Task: estimate the MACE-MPA-0 (machine-learned potential) result for BaNiSi (space group P4/nmm, #129).
Answer: volume 28.1 Å³/atom

Q: What does PBEsol give for the V_In^{0} defect in BaRuIn3 (space group Pm-3m, #221) (supercell size: 40 atoms)?
A: The density of states within about 0.4 eV of the Fermi level is 0.580 states/eV per atom.

Q: What does r2SCAN give for the Zn_Fe defect in L10 iron platinum (space group P4/mmm, #123) (12.5% Zn-doped)?
A: The density of states within about 0.4 eV of the Fermi level is 0.573 states/eV per atom, the spin polarisation near the Fermi level is -53.00 %, the net spin moment of the cell is 25.31 μB and the largest spin moment on one atom is 3.351 μB.

Task: estimate the rev-vdW-DF2 result for the (110) surface of V3Mo (space group Cmcm) (4.9 Å film).
Answer: work function 3.90 eV

Q: What does HSEsol give for a (0001)-oriented Ta2NbCo9 surface (space group R-3m, #166) (d_slab = 18.5 Å)?
A: The net magnetic moment is 0.65 μB/atom.

Q: What does r2SCAN give for the Ag_Ga defect in gallium antimonide-I (3.7% Ag-doped) (remark: doubtful: the moment doesn't fit the electron count, so bands are partly filled on this k-mesh)?
A: The net spin moment of the cell is 0.750 μB and the largest spin moment on one atom is 0.059 μB.

Q: What does r2SCAN give for a neutral Sc vacancy in Sc2ZrCoCu2Al3 (space group Amm2) (36-atom cell)?
A: The mean outward shift of the defect site's first shell of neighbours is -0.009 Å and the largest shift of a host atom is 0.083 Å.

Task: estimate the MS-B86bl result for a (0001) thin film of Ta2Nb5 (~13 Å thick ({111} of the parent cubic lattice)).
Answer: work function 3.72 eV

Q: What does evGW0@PBEsol give for sodium orthoantimonate (space group P4_122, #91)?
A: The calculated band gap is 4.96 eV.

Q: What does r2SCAN give for a (100)-oriented ZrCoBC surface (space group P4/nmm, #129) (d_slab = 6.7 Å)?
A: The calculated band gap is 0.00 eV.

Q: What does rMS-RPBEl give for a (001)-oriented Sc3Ga2N5 surface (space group Immm, #71) (d_slab = 7.7 Å) (remark: doubtful: the gap is so narrow that the bands may be crossed or inverted)?
A: The calculated smallest direct gap is 0.078 eV.

Task: estimate the r2SCAN result for a (11-20)-oriented Cd4ZnSeTe4 surface (space group R3m, #160) (d_slab = 4.5 Å).
Answer: electron affinity 3.32 eV